formula; functional; mean atomic volume [A^3/atom]
Fe2P-type Pt₂Ge; r2SCAN; 15.5